Compound, Space group, Method, N adsorption energy (RPBE) [eV]
LaMgNi2Si2 (10-12) surface, "P-3m1, #164", RPBE, -0.84